DFT results

Q: What does PBEsol give for LaTlSe2 (No. 194)?
A: The formation energy is -1.39 eV per atom.

Q: What does HSE06 give for Au2In3Sb (No. 160) (remark: doubtful: it includes the strain energy of another functional's geometry)?
A: The formation energy is -0.18 eV per atom.

Task: estimate the HSE06 result for Y3AlN4 (No. 160).
Answer: formation energy -1.34 eV per atom

Q: What does r2SCAN give for CaHfSb2 (No. 160)?
A: The formation energy is -0.85 eV per atom.

Q: What does LDA give for SnTi2Se6 (No. 148) (remark: doubtful: it includes the strain energy of another functional's geometry)?
A: The formation energy is -0.79 eV per atom.

Q: What does HSE06 give for LiScTe2 (No. 164) (remark: doubtful: it includes the strain energy of another functional's geometry)?
A: The formation energy is -1.40 eV per atom.

Q: What does r2SCAN+D3(BJ) give for Mg2VI6 (No. 162)?
A: The formation energy is -1.34 eV per atom.

Task: estimate the r2SCAN+SOC result for Ta5Ru3 (No. 123) (remark: doubtful: it includes the strain energy of another functional's geometry).
Answer: formation energy -0.33 eV per atom

Q: What does HSE06 give for MgSc2N (No. 166)?
A: The formation energy is -1.05 eV per atom.

Q: What does LDA give for ZrTi3Te8 (No. 166)?
A: The formation energy is -0.73 eV per atom.

Task: estimate the r2SCAN result for La2AgGa3 (No. 8).
Answer: formation energy -0.65 eV per atom

Q: What does PBEsol give for WNbS3Te (P3m1) (remark: doubtful: it includes the strain energy of another functional's geometry)?
A: The formation energy is -0.81 eV per atom.